G0W0 from r2SCAN + r2SCAN relaxation energies run on 4H-SiC, Li incorporated on the C sublattice (Li_C), at the 2a Wyckoff position with 4 Si nearest neighbours, average distance 1.89 Å (remark: a charge may not be stable; the host's gap may be too narrow; not converged with the cell's size; not checked against measurements) finished: charge-state transition level (0/+) referenced to the VBM = 2.17 eV, charge-state transition level (-/0) referenced to the VBM = 2.28 eV
transition-state theory on ωB97M-V//r2SCAN+rVV10 run on Si(100)-2×1:H, with a single H on every dimer atom, reaction H2 → H* + H* (opening one of the surface's Si-Si bonds), at a gas pressure of 10 Pa, in a 1.18 nm² simulation cell (remark: r2SCAN+rVV10 missed its lab check on barriers) finished: Arrhenius activation energy Ea with the adsorbed state as initial state, T = 250 °C = 2.68 eV, log k (base 10, k in s⁻¹) for the surface reaction from the adsorbed state at 250 °C = -15.2, log10 of the rate constant of the reverse reaction in s⁻¹ at 250 °C = -15.1, log10 of the reaction probability at 250 °C = -27.7
r2SCAN+rVV10 run on HCOOH/θ-TaN(0001), bare Ta termination, molecularly adsorbed at 1.12 per nm² (remark: the surface is metastable, as it has a lower form; at best metastable, as a reacted form is lower in r2SCAN+rVV10) finished: sum of the net atomic Bader charges over the adsorbate = -1.18 e, ΔΦ_ads = -0.99 eV
r2SCAN meta-GGA run on low-density a-InGaZnO4 model with ρ = 5.24 g·cm⁻³, O atom (bonded to 1 In, 1 Ga and 1 Zn; to 2 In, 1 Ga and 1 Zn without the defect; 2.65 Å from the defect) at interstitial H (charge +1; as a hydroxyl; nearest metals Zn at 2.5 Å, Zn at 2.6 Å, Zn at 2.6 Å, In at 2.7 Å and In at 3.2 Å) (remark: such values missed their lab check; a learned potential made the glass; includes a lasting rearrangement of the glass) finished: ¹⁷O quadrupole coupling constant (C_Q) = 4.79 MHz, quadrupole asymmetry parameter η = 0.38
GGA-PBEsol run on AlN in P6_3mc, periodically ordered alloy containing 1 Be_Al per 8 Al lattice sites, wurtzite, charge-neutral Al7BeN8 supercell, space group P3m1, (10-10)[-12-10] shear, other stress components relaxed (remark: not checked against measurements; earlier instabilities weren't tested) finished: ideal shear strength (first maximum of the true stress) = 14.4 GPa, engineering shear strain at peak shear stress = 21 %, solute-induced relative change in the ideal shear strength (ISS) of the host = -14.5 %
r2SCAN+rVV10 run on tetragonal P42/nmc phase of ZrO2 with Si on 3.12% of the cation sublattice and charge-uncompensated vacancies on 3.12% of the O sublattice, cell and ions relaxed to zero stress, single Zr31SiO62 SQS cell finished: calculated density = 6.009 g/cm^3, effective polar phonon frequency ω_eff = 236 cm^-1
DFT-LDA run on titanium-doped wurtzite Zn0.67Mg0.33O (2.08% of the cation sites) with 2.08% compensating cation vacancies, zero stress, one Zn30Mg16TiO48 SQS supercell, best unconstrained minimum-energy path found for switching 48 f.u. (remark: not checked against measurements) finished: polarisation switching barrier = 29.7 meV per formula unit
RPBE//rev-vdW-DF2 run on reaction Ni(PF3)4* → Ni(PF3)3* + PF3* on Al/Ni-terminated NiAl(110) precovered with 4.9 Al(CH3) per nm², 1.64 nm² of surface per periodic cell (remark: only an estimate, as no saddle converged; the reactant is unbound in this method, so this means little) finished: activation energy (Ea) relative to the adsorbed reactant state = 1.68 eV